DFT results

| Crystal | Space group | Functional | Mass density [g/cm³] | Nearest-neighbor distance averaged over all atoms [Å] | Unit-cell parameter a [Å] | b lattice parameter [Å] | c-axis lattice parameter [Å] | β angle of the conventional unit cell [degrees] |
|---|---|---|---|---|---|---|---|---|
| monoclinic GeS$_5$Se$_3$Sn$_3$ | Pm | PBE+D3(BJ) | 5.024 | 2.561 | 6.355 | 3.677 | 11.68 | 90.21 |